r²SCAN gives Na2MnWO6 [Fm-3m] a formation energy from the elements of -2.2 eV atom⁻¹.
r²SCAN gives Cr3RhN [Pm-3m] a formation energy from the elements of -0.3 eV atom⁻¹.
r²SCAN predicts that PTeO3F3 [Cc] has a formation energy from the elements of -2.1 eV atom⁻¹.
GGA-PBE gives Heusler Cu2MnSn a formation energy from the elements of 0.1 eV atom⁻¹.
r²SCAN+rVV10 predicts that EuCO3 [P63mc] has a formation energy from the elements of -2.4 eV atom⁻¹.
r²SCAN+rVV10 predicts that PdCl3 [C2/c] has a formation energy from the elements of -0.6 eV atom⁻¹.
GGA-PBE gives GaPO4 [I-4] a formation energy from the elements of -2.1 eV atom⁻¹. Experiment gives GaPO4 (trigonal, P3121) a formation enthalpy of -2.441 eV/atom.
r²SCAN predicts that KAuSb [P63/mmc] has a formation energy from the elements of -0.5 eV atom⁻¹.